Simulation summary

r2SCAN ΔSCF on r2SCAN+rVV10 geometries predicts that a Cl atom (in ClF, which has no bond to the surface; bonded to F) of reacted ClF3 (split into ClF (with no bond to the surface), CH3F (with CH3 from the slab, with no bond to the surface) and F (on Si)) on Si(111) surface with each topmost Si atom capped by one CH<sub>3</sub> (θ = 0.87 nm⁻²) (remark: not checked against measurements; other products may be lower; less sure, as electrons probably drifted into a level that the hole pulls down; a charge-transfer final state, so the main line may lie higher) has a Cl 2p3/2 BE shift from Cl with 3 bonded F neighbors in ClF<sub>3</sub> vapor of -9.27 eV and a final-state relaxation contribution to the Cl 2p3/2 chemical shift from chlorine bonded to 3 fluorine atoms in the free ClF<sub>3</sub> molecule of -4.44 eV.